DFT results

At the rev-vdW-DF2 level, CH2CHCC adsorbed on Cu(111) shows a minimum adsorbate–surface C–Cu distance of 1.98 Å, a d<sub>max</sub>(C-C) within the adsorbate of 1.41 Å and a max. C-H bond length (adsorbate) of 1.10 Å.